Computed values

Calculations on Li3CrV2Se6 [C2/m] with DFT-r2SCAN yield a density of states at the Fermi level of 0.26 per eV per atom.
Calculations on monoclinic TaLiSiO5 [#15] with r²SCAN shifted to the HSE06 gap yield a photon energy at which the direct absorption coefficient reaches 1 μm⁻¹ of 5.83 eV, a theoretical absorption onset relative to the band gap of 0.38 eV, a photon energy at which the direct absorption coefficient reaches 10 μm⁻¹ of 6.01 eV, a direct optical absorption coefficient α at λ = 589 nm of 0.00 per μm and an ideal PCE at 0.5 μm absorber thickness (direct transitions only) of 0.0 %.
With DFT-r2SCAN, we obtain for tetragonal PtCr2VN [#123] a reflectivity at 450 nm of 55 %, a reflectivity at 550 nm of 54 %, a reflectivity at 633 nm of 54 % and a reflectivity at 650 nm of 55 %.
Calculations on orthorhombic CdYb2Sb2 [#36] with r²SCAN+rVV10 yield a N_5d(EF) of Yb in states/(eV·Yb atom) of 0.045, a N_4f(EF) of Yb in states/(eV·Yb atom) of 0.53, a N_4d(EF) of Cd in states/(eV·Cd atom) of 0.001, a N_5s(EF) of Sb in states/(eV·Sb atom) of 0.001 and a N_5p(EF) of Sb in states/(eV·Sb atom) of 0.035.
With DFT-r2SCAN, we obtain for orthorhombic Rh2Ce3Si2 [#57] an average Bader volume per Ce atom of 21.4 Å3, an average Bader volume per Rh atom of 20.9 Å3 and an average Bader volume per Si atom of 21.2 Å3.
Calculations on rhombohedral Pa3Li4Se8 [#166] with r²SCAN+rVV10 yield a net magnetic moment μ of 0.00 μB per atom.
With DFT-HSE06, we obtain for LaNiRhSbP [P4/nmm] a theoretical band gap including spin-orbit coupling of 0.00 eV.
With DFT-r2SCAN, we obtain for monoclinic AuCaBa [#14] a density of states at the Fermi level of 0.72 per eV per atom.
Calculations on tetragonal Sn4Cu3IrLa2 [#115] with DFT-r2SCAN yield a width of the energy range where the principal components of Re ε differ in sign of 0.00 eV and an average interband ε₂ between 800 and 2500 nm of 34.
Calculations on tetragonal CuIrSrGe2 [#119] with DFT-r2SCAN yield a width of the energy range where the principal components of Re ε differ in sign of 0.00 eV and an average interband ε₂ between 800 and 2500 nm of 25.
Calculations on trigonal RuRbAsO6 [#149] with DFT-r2SCAN yield a Rb 4p electron count per atom (filled states) of 6.0, an occupied Rb 4p band centre relative to the VBM of -8.97 eV, a Ru 4d electron count per atom (filled states) of 5.5, an occupied Ru 4d band centre relative to the VBM of -4.67 eV, an As 4s electron count per atom (filled states) of 0.7 and an occupied As 4s band centre relative to the VBM of -9.57 eV.
Calculations on MnCr2Se3S [Cm] with DFT-r2SCAN yield a cell volume per atom of 19.8 Å3/atom.